formula	symmetry	functional	Br 4p PDOS per atom integrated over occupied states	normalized first moment of the occupied Br 4p projected density of states about the VBM [eV]
CsHg2MnBr8	P-1	r2SCAN+U+rVV10	5.5	-1.77